Computed values

1. double perovskite Sr$_2$ScSbO$_6$ (space group P2$_1$/c), Co substituting for Sc: r²SCAN with HSE06 band edges (remark: further charges may be stable) ZPL energy for electron capture by the 0 charge state 3.42 eV, Franck-Condon shift d$_{FC}$ for capture of an electron by a center of charge 0 0.77 eV, average phonon energy ⟨ħω⟩ for electron trapping at a defect of charge 0 73 meV, lower bound on the HR factor for electron capture at charge 0 10.6, classical barrier for electron capture by multiphonon emission at a center of charge 0 2.27 eV, luminescence band maximum for radiative capture of an electron by the defect with charge 0 2.65 eV
2. monoclinic KYb(BH$_4$)$_4$ (010) (space group C2/c), outermost layer 2 H, subsurface 2 H, a half layer of H, 2 B and 2 H: r²SCAN magnetic moment within the atomic spheres of the uppermost Yb atoms 0.90 μ_B
3. Ti4Ir2O (space group Fd-3m), (111) surface, ending in Ir over 3 Ti: r²SCAN WF 3.99 eV
4. rhombohedral Y$_3$IrO$_6$ (space group R$\bar{3}$), missing O atom, 18f site, fractional coordinates 0.04, 0.21, 0.4: HSE06 (1+/0) charge transition level above the VBM 0.86 eV, (1+/0) charge transition level below the CBM 2.99 eV
5. orthorhombic Ba$_4$CoNbO$_8$ (110) (space group Cmmm), outermost layer a half layer of Co, subsurface BaO: r²SCAN+U surface energy 0.81 J/m²
6. Si2BP (space group I-42d), (101) surface, ending in P over Si, from the bulk band edges: r²SCAN E$_{vac}$ − E$_{VBM}$ 5.52 eV
7. trigonal Ge$_2$Sb$_2$Te$_5$ (space group P$\bar{3}$m1): r²SCAN+rVV10 monolayer EA 4.15 eV, monolayer thickness t (top to bottom atomic plane) 14.24 angstrom, single-layer strain on separation from the parent crystal -0.3 %, center-to-center distance between adjacent layers in the bulk 17.21 angstrom, distance of closest approach between atoms of different layers 3.88 angstrom
8. monoclinic BaSi(PO$_4$)$_2$ (space group C2/m), Al substituting for Si, in the growth environment that most promotes this defect: r²SCAN with HSE06 band edges (remark: further charges may be stable) formation energy with the Fermi level at midgap -1.05 eV
9. K2HgO2 (space group I4/mmm), (101) surface, ending in K over O, from the bulk band edges: HSE06 E$_{vac}$ − E$_{CBM}$ 0.71 eV
10. tetragonal SrTe$_3$O$_8$ (space group P4$_2$/m), missing Sr atom, in the growth environment that most promotes this defect: r²SCAN with HSE06 band edges (remark: further charges may be stable) formation energy with the Fermi level at midgap 0.04 eV
11. β-SbO2 (space group C2/c), self-trapped electron: r²SCAN (remark: no self-trapped carrier was found) polaron binding energy 0.00 eV
12. Na3MgHP2O8 (space group P-1), (001) surface, ending in half a plane of NaH over O, from the bulk band edges: r²SCAN E$_{vac}$ − E$_{VBM}$ 6.10 eV
13. Pt2SnS6 (space group C2/m), Sb on Sn's site: r²SCAN+rVV10 with HSE06 band edges ZPL for capture of a valence-band hole (initial charge state 0) 1.38 eV, lattice relaxation energy for hole capture by the 0 charge state 0.21 eV, avg. phonon energy (h⁺ capture at q = 0) 34 meV, lower bound on the HR factor for hole capture at charge 0 6.0, classical hole capture barrier from the configuration coordinate diagram (initial charge 0) 1.68 eV, PL peak position for radiative hole capture by the 0 charge state 1.17 eV
14. quartz (SiO$_2$) (space group P3$_2$21), H–vacancy complex (H$_\text{i}$–v$_\text{O}$): HSE06 metastable (1+/0) charge transition level above the VBM 5.19 eV, metastable (1+/0) charge transition level below the CBM 2.60 eV, metastable (0/1-) charge transition level above the VBM 5.19 eV, metastable (0/1-) charge transition level below the CBM 2.59 eV
15. AlN, Y–C complex (Y$_\text{Al}$–C$_\text{N}$): PBE0 binding energy E$_b$ for C$_\text{N}$[3+] + Y$_\text{Al}$[0] ⇌ (C$_\text{N}$-Y$_\text{Al}$)[3+] (energy cost of separating the pair) 1.44 eV, binding energy E$_b$ for C$_\text{N}$[0] + Y$_\text{Al}$[0] ⇌ (C$_\text{N}$-Y$_\text{Al}$)[0] (energy cost of separating the pair) 0.63 eV, binding energy E$_b$ for C$_\text{N}$[1-] + Y$_\text{Al}$[0] ⇌ (C$_\text{N}$-Y$_\text{Al}$)[1-] (energy cost of separating the pair) -0.17 eV
16. SrY2O4 (space group Pnma), Sr on Y's site, site 4c at 0.08 0.25 0.39, in the growth that favours it most: r²SCAN with HSE06 band edges (remark: further charges may be stable) formation energy with the Fermi level at midgap -0.26 eV
17. monoclinic BiSe$_2$ (space group C2/m), Cl substituting for Se, Wyckoff 4i, at 0.31 0 0.38 in direct coordinates: r²SCAN+rVV10 with HSE06 band edges (1+/0) charge transition level above the VBM 0.79 eV, (1+/0) charge transition level below the CBM 0.00 eV
18. α-HgI2 (space group P42/nmc), (113) surface, ending in I over Hg: r²SCAN+rVV10 isotropic surface stress f (tensile positive) 0.0 N/m
19. monoclinic InGa$_3$N$_4$ (space group Cm), Ga/In site exchange, charge: 0: r²SCAN formation energy of a pair of neighbouring anti-site defects -0.51 eV
20. trigonal BiNiTeO$_6$ (space group P$\bar{3}$1c): r²SCAN+U spontaneous magnetization 0.10 T, spin polarization ratio at the Fermi level 100 %
21. bixbyite In$_2$O$_3$ (space group Ia$\bar{3}$), Ti–Si complex (Ti$_\text{In}$–Si$_\text{In}$): HSE06 binding energy E$_b$ for Si$_\text{In}$[1+] + Ti$_\text{In}$[1+] + h⁺ ⇌ (Si$_\text{In}$-Ti$_\text{In}$)[3+] (energy cost of separating the pair) 0.26 eV, binding energy E$_b$ for Si$_\text{In}$[1+] + Ti$_\text{In}$[1+] ⇌ (Si$_\text{In}$-Ti$_\text{In}$)[2+] (energy cost of separating the pair) 0.14 eV
22. NiMn4O8 (space group C2/m), (31-2) surface, ending in O over O and Mn, from the bulk band edges: HSE06 E$_{vac}$ − E$_{VBM}$ 7.20 eV
23. tetragonal GaAlN$_2$ (101) (space group I$\bar{4}$2d), outermost layer a half layer of N, subsurface Ga, from the bulk band edges: HSE06 E$_{vac}$ − E$_{CBM}$ 3.09 eV
24. monoclinic SrCrP$_2$O$_7$ (space group P2$_1$/c): r²SCAN+U minimum phosphorus–oxygen bond distance d$_{min}$ 1.51 angstrom, minimum chromium–oxygen bond distance d$_{min}$ 1.99 angstrom, minimum strontium–oxygen bond distance d$_{min}$ 2.54 angstrom
25. monoclinic NaCaBe$_2$(BO$_3$)$_2$F (010) (space group Cc), outermost layer Be$_2$O (out of Be$_2$B$_2$O$_2$), subsurface F, O, O, B$_2$O (out of Be$_2$B$_2$O$_2$) and O, from the bulk band edges: HSE06 E$_{vac}$ − E$_{CBM}$ 0.92 eV
26. orthorhombic SrSn$_2$O$_3$ (space group Pcca): r²SCAN+rVV10 exfoliation energy (E$_{exf}$) 9.2 meV/Å^2, layer exfoliation energy (ΔE$_{exf}$) 22 meV/atom, exfoliation energy for a more favorable stacking order 17.0 meV/Å^2
27. tetragonal Mg$_4$TeSe$_2$S (space group P$\bar{4}$m2), missing Te atom: r²SCAN+rVV10 with HSE06 band edges number of singly occupied orbitals in the +2 charge state 0.00, number of singly occupied orbitals in the +1 charge state 1, number of singly occupied orbitals in the 0 charge state 0.00, number of singly occupied orbitals in the -1 charge state 1
28. cubic Ga$_3$AlSb$_4$ (space group P$\bar{4}$3m): r²SCAN+rVV10 computed E$_g$^dir 0.75 eV, computed band gap including spin-orbit coupling 0.50 eV
29. alpha-SnO (space group P4/nmm), Na on Sn's site next to Na on Sn's site: r²SCAN lowest obtained energy ΔE$_{min}$ at 4.94 Å defect spacing and charge -2, measured from the closest-pair configuration -0.05 eV
30. triclinic K$_2$Zn(NH$_2$)$_4$ (001) (space group P$\bar{1}$), outermost layer H, subsurface H, from the bulk band edges: HSE06 E$_{vac}$ − E$_{CBM}$ 1.29 eV
31. LaY15O24 (space group C2), (001) surface, ending in YO2 over O, 2 Y, YO3 and YO2, from the bulk band edges: HSE06 E$_{vac}$ − E$_{VBM}$ 5.94 eV
32. tetragonal CrAu$_4$ (101) (space group I4/m), outermost layer a half layer of Cr, subsurface Au: r²SCAN WF 4.35 eV